Simulation summary

formula & symmetry & system & method & remark & calculated bandgap energy [eV] & lab value \\
\hline
Fe$_3$Al & No. 225 & uniaxial strain ∥ [111]: -2.4% & LDA & - & 0.0 & unstrained Fe3Al (Fm-3m): band gap 0 eV (metallic, no gap) \\
HfCrN & No. 129 & - & PBEsol & - & 0.0 & - \\
Ti$_8$AgPdZn$_2$ & No. 139 & - & r2SCAN-L & - & 0.0 & - \\
Ta$_2$Ir & No. 139 & - & M06-SX & - & 0.0 & - \\
Na$_2$CoF$_2$Cl$_2$ & No. 12 & AFM ↑↑↓↓ & HSE06 & - & 4.7 & - \\
TaIr$_2$Al$_5$ & No. 139 & same cell size and shape as TaCo$_2$Al$_5$ & HSE06 & - & 0.0 & - \\
Pd$_6$Cu$_2$B & No. 225 & same cell size and shape as Pd$_6$Ag$_2$B & HSEsol & - & 0.0 & - \\
Sc$_2$MnCuC & No. 123 & - & PBEsol & not the ground state & 0.0 & - \\